[hybrid DFT (HSE06)] tetragonal HfPtPdCu (I-4m2, tetragonal), (001) plane strained biaxially by +2.4%, remaining dimensions unchanged: lowest optical phonon at the zone centre (negative if imaginary) = 109.8 cm⁻¹
[hybrid DFT (HSE06)] BaAg2Si2 (I4/mmm), on the lattice of BaAg2Ge2: lowest optical phonon at the zone centre (negative if imaginary) = 62.92 cm⁻¹
[DFT (r2SCAN)] orthorhombic Mg3MoAs4 (Pmn21, orthorhombic): lowest optical phonon at the zone centre (negative if imaginary) = 41.39 cm⁻¹
[DFT (LDA)] hexagonal Li2Sr2PAs (P-6m2, hexagonal): lowest optical phonon at the zone centre (negative if imaginary) = 95.47 cm⁻¹
[optPBE-vdW] tetragonal CoNi2Cu (P4/mmm, tetragonal): lowest optical phonon at the zone centre (negative if imaginary) = 136.9 cm⁻¹
[DFT (r2SCAN)] FeCu4S4 (I-42m), at 3 GPa: lowest optical phonon at the zone centre (negative if imaginary) = 81.02 cm⁻¹
[DFT-PBEsol] monoclinic BaHfS3 (C2/m, monoclinic): lowest optical phonon at the zone centre (negative if imaginary) = 18.37 cm⁻¹
[SevenNet-l3i5 (machine-learned potential)] cubic ZrRu3B (Pm-3m, cubic): lowest optical phonon at the zone centre (negative if imaginary) = 90.60 cm⁻¹
[PET-MAD-S 1.6 (machine-learned potential)] PdCu (C2/m): lowest optical phonon at the zone centre (negative if imaginary) = 79.18 cm⁻¹
[DFT (r2SCAN)] tetragonal Ti3Pd5 (P4/mmm, tetragonal), (001) plane strained biaxially by +3%, remaining dimensions unchanged: lowest optical phonon at the zone centre (negative if imaginary) = 52.84 cm⁻¹
[DFT (r2SCAN)] trigonal Sr2GeSe3 (P-3m1, trigonal): lowest optical phonon at the zone centre (negative if imaginary) = -45.61 cm⁻¹
[PET-MAD-S 1.6 (machine-learned potential)] Sn2GePb2 (R-3m): lowest optical phonon at the zone centre (negative if imaginary) = 18.87 cm⁻¹